First-principles data

- carbon interstitial (C_i) in the vicinity of the SiO2–4H-SiC(11-20) interface, 6.4 Å into the 4H-SiC from interface 1, bonded to 1 C + 2 Si at charge +2, bonded to 1 C + 3 Si at charge -2: HSE06 (remark: one site in one model; this method missed its lab check) transition level above valence band of 4H-SiC (+2/+1) 0.89 eV, transition level below conduction band of 4H-SiC (+2/+1) 2.24 eV, transition level above valence band of amorphous SiO2 (+2/+1) 3.27 eV, transition level below conduction band of amorphous SiO2 (+2/+1) 4.20 eV, transition level above valence band of 4H-SiC (+1/0) 1.61 eV, transition level below conduction band of 4H-SiC (+1/0) 1.53 eV